Computed values

Crystal & Symmetry & Case & Functional & Remark & Result \\
\hline
Al2 In2 P1 Sb3 & P1 & Te dopant on a Sb site (site 1 of 3), 1 in 12 & DFT (LDA) & - & calculated widest gap in the density of states around E$_{F}$ 0.214 eV; calculated occupied-unoccupied gap 0.000 eV \\
Al1 Ga3 Se1 Te5(010) surface & Cm & 8.3 Å film & DFT (PBEsol) & - & electron affinity 4.04 eV \\
BaYCo2O5 & P4/mmm & neutral Ba vacancy, 36-atom cell, from the pure elements & DFT (PBEsol) & doubtful: two programs disagree under PBEsol & E$_{f}$ 5.03 eV \\
TaCr2 & Fd-3m & Co substituting for Ta, 1 in 8 & DFT (LDA) & - & electronic density of states near the Fermi level (within about 0.4 eV) 1.101 states/eV per atom; spin polarisation near the Fermi level -3.35 %; total magnetization of the cell 1.115 μB; maximum local spin moment 0.706 μB \\